Computed values

ScIn2N3 (space group Imm2, orthorhombic) by PBEsol (remark: without LO-TO splitting) → highest zone-center phonon frequency 581 cm⁻¹
Ge3SeS5 (space group R3, rhombohedral), keeping the Pt3SeS5 lattice by r²SCAN+D3(BJ) → lowest optical phonon at the zone centre (negative if imaginary) 103.5 cm⁻¹
LuCoBN (space group P4/nmm) by HSE06 → bulk modulus 222 GPa
ordered Cd0.8Hg0.2S (space group I-4m2, tetragonal) by HSE06 → computed band gap 1.7 eV
TiFeIrZn (space group F-43m, cubic) by MS-B86bl → volume 13 Å³ per atom
SrCu3Si2 (space group P6/mmm, hexagonal) by SevenNet-0 (machine-learned potential) → formation energy -0.2 eV per atom
AgAuAl2S4 (space group I-4, tetragonal) by WC (remark: doubtful: it includes the strain energy of another functional's geometry) → energy of mixing from AgAlS2 and AuAlS2 in the I-42d structure -0.880 meV/atom
LaGaOSe2 (space group Pbcm, orthorhombic) by r²SCAN+D3(BJ)-ATM → static dielectric constant 20
Li2HgBr4 (space group I-42m, tetragonal), P = 1.5 GPa by r2SCAN → change in volume -8.568 %
Mg2HgZn2Se5 (space group I-4m2, tetragonal), P = 1.5 GPa by LDA+U → volume 24 Å³ per atom
ordered YP0.25Sb0.75 (space group Cmmm, orthorhombic) by LDA → density of states within about 0.2 eV of the Fermi level 0.150 states/eV per atom
MgBePb2P4 (space group I-4, tetragonal) by HSEsol → computed band gap 0.8 eV
ScZrN (space group P3m1, trigonal) by PET-OMAD-S (machine-learned potential) → shear modulus (Hill average) 42.83 GPa, Young's modulus (Hill average) 114.7 GPa, elastic constant C11 240.8 GPa, elastic constant C12 58.06 GPa, elastic constant C13 62.02 GPa, elastic constant C33 225.4 GPa
GaB3N4 (space group Pm, monoclinic) by r2SCAN → lowest optical phonon at the zone centre (negative if imaginary) 205.2 cm⁻¹
In3Ga2N5 (space group R3m) by PET-OMAD-S (machine-learned potential) → volume 14 Å³ per atom
LiHTe (space group Ama2, orthorhombic) by r2SCAN → density 3.189 g/cm³, mean distance to the nearest neighbour 2.054 Å, lattice constant a 6.804 Å, lattice constant b 6.492 Å, lattice constant c 6.391 Å, mean distance from the Te site to its first shell of neighbours 1.662 Å
AuMg3Zn2 (space group Amm2, orthorhombic) by HSE06 → density of states within about 0.4 eV of the Fermi level 0.213 states/eV per atom
V4FeNi (space group P4/mmm, tetragonal) by PET-OMat-S (machine-learned potential) → bulk modulus 187 GPa
Be2AuGaSe4 (space group I-42m, tetragonal) by PBEsol (remark: without LO-TO splitting) → highest zone-center phonon frequency 482 cm⁻¹
InAl2P2As (space group P3m1, trigonal), +3% equibiaxial strain in (10-10) by PBEsol (remark: without LO-TO splitting) → highest zone-center phonon frequency 396 cm⁻¹
EuIr2Ge2 (space group Fmmm) by HSE06 → net magnetic moment 1.4 μB per atom
Cd2HgSe3 (space group Cc, monoclinic), (001) biaxial strain, ε∥ = +1.5%, ε⊥ = 0 by PBEsol → lowest optical phonon at the zone centre (negative if imaginary) 27.22 cm⁻¹
AgBiSnS4 (space group Imma, orthorhombic) by PET-OMAD-S (machine-learned potential) → lowest optical phonon at the zone centre (negative if imaginary) 33.88 cm⁻¹, mean lattice thermal conductivity at 300 K 1.153 W/(m K), mean lattice thermal conductivity at 300 K with a single isotope of each element 1.155 W/(m K)
Nb2InC (space group R3m) by BEEF-vdW → formation energy -0.4 eV per atom